* Nb4OTe9I4 (C2/c): r2SCAN+rVV10 shifted to the HSE06 gap refractive index at 589 nm (nearly perpendicular to the ab plane) 3.57, refractive index at 589 nm (at 3° from a) 3.93, refractive index at 589 nm (along b) 4.52
* Ti4Ta3Nb4 (C2/m): r2SCAN states at the Fermi level 1.38 per eV per atom
* Li2FeSiO4 (lithium iron silicate) (Pnma): r2SCAN+U energy of formation -2.5 eV/atom
* MgCr2S4 (Fd-3m): r2SCAN mean Bader charge (Mg) 1.67 e, mean Bader charge (Cr) 1.44 e, mean Bader charge (S) -1.14 e
* Ca2In8Bi (P4/mmm): r2SCAN states at the Fermi level per eV per atom of its element (Ca 3d) 0.42, states at the Fermi level per eV per atom of its element (In 5s) 0.12, states at the Fermi level per eV per atom of its element (In 5p) 0.37, states at the Fermi level per eV per atom of its element (Bi 6s) 0.053, states at the Fermi level per eV per atom of its element (Bi 6p) 0.36
* BaCr2P2 (I4/mmm): r2SCAN field gradient Vzz (Ba) -7.05 ×10²¹ V/m², field gradient's asymmetry (Ba) 0.00, quadrupole coupling size (Ba) 40.2 MHz, highest NQR line (Ba) 20.1 MHz, field gradient Vzz (Cr) 2.74 ×10²¹ V/m², field gradient's asymmetry (Cr) 0.00
* Cs2VI2Br4 (I4/mmm): r2SCAN+U+rVV10 electron density of states mass 1.2 m_e, effective density of conduction states at 300 K 3.2e+19 per cm³, distance to the next conduction band of its spin 0.26 eV, distance to the conduction bottom of the other spin 1.01 eV, hole mass 1.2 m_e, hole density of states mass 2.1 m_e
* AgClF (C2/c): r2SCAN volume 20 Å³/atom